DFT results

Ta<sub>2</sub>Cr<sub>2</sub>C<sub>3</sub> in R-3m, spin-restricted by r²SCAN -> volume per atom 10.7 Å3/atom
Sc<sub>2</sub>ZrOs<sub>2</sub>Cd in P4/mmm by the bands' velocities (r²SCAN, with PBEsol's spin-orbit correction) -> r²SCAN intraband plasma frequency with spin-orbit coupling correction, if any 3.74 eV
Bi<sub>2</sub>MgTe<sub>4</sub> in R-3m by derived from AMSET without the carriers' screening of phonons (r²SCAN's bands fitted to HSE06's, with spin-orbit coupling), and from the phonons' Boltzmann equation (r²SCAN+rVV10) -> ZT_max (n-type, T = 600 K, κ<sub>ph</sub> scaled from 300 K) 0.285
Y<sub>4</sub>RuIn<sub>3</sub> in P4/mmm by r²SCAN -> √⟨v_F²⟩ 5.29 10⁵ m/s, ω<sub>p</sub>,a 3.48 eV, Drude plasma frequency for E ∥ b 3.48 eV, Drude plasma frequency for E ∥ c 3.61 eV
In3AsP2 in Cc, (13-3) surface by r²SCAN+rVV10 -> surface energy σ 0.79 J/m^2
Y4Al4O11 in P1 by DD-RSH-CAM with spin-orbit coupling -> calculated DD-RSH-CAM E<sub>g</sub>(min. direct) − E<sub>g</sub>(fundamental) 0.24 eV
NdCoGe in P4/nmm by r²SCAN -> incompressibility 76 GPa
AgCd<sub>2</sub>InSe<sub>4</sub> in I-42m by r²SCAN+rVV10 -> calculated VBM–CBM gap 0.63 eV